Computed values

MACE-MPA-0+D3(BJ) (machine-learned potential) gives the (100) surface of Li4CuNCl2 [Immm] (9.0 Å film) an E$_{surf}$ of 1.00 J/m².